Simulation summary

crystal & space group & case & functional & remark & density of states within about 0.2 eV of the Fermi level [states/eV per atom] \\
\hline
CoCu2Ti & P4mm & (110) surface plane, 6.4 Å thick & GGA-PBEsol & doubtful & 0.481 \\
RuNiAl3 & I4mm & (110) surface plane, 4.3 Å thick & GGA-PBEsol & - & 0.557 \\